DFT results

With SOGGA11, we obtain for Li3NbO4 (space group P2/c) (remark: doubtful) a hole effective mass mh* harmonically averaged over directions of 1.958 m₀.